Task: estimate the PBEsol on rescaled r2SCAN geometries result for an unsupported nanowire of diameter 0.86 nm with its axis along [110], made of RhSi in P213 (Rh15Si15 per period, 30 atoms in total) (remark: not checked against measurements).
Answer: per-atom excess energy E_exc vs. bulk (0 K) 0.831 eV per atom and effective surface energy γ_eff at 0 K (excess energy per nominal area) 2.24 J m-2

Q: What does PBEsol (partly with r2SCAN force constants) + T-matrix and Boltzmann transport give for Sb replacing As in ZB GaAs (zero net charge) (remark: the same calculation in r2SCAN missed its lab check)?
A: The lattice thermal conductivity κ_L (300 K, 1e17 defects/cm³) is 35.9 W/m-K, the lattice thermal conductivity κ_L (300 K, 1e18 defects/cm³) is 35.8 W/m-K, the phonon thermal conductivity at 300 K and a defect density of 1 × 10¹⁹ cm⁻³ is 34.8 W/m-K, the lattice thermal conductivity at 300 K for a defect concentration of 1 × 10²⁰ cm⁻³ is 29.1 W/m-K and the 300 K lattice thermal conductivity at a defect density of 1E21 cm-3 is 17.2 W/m-K.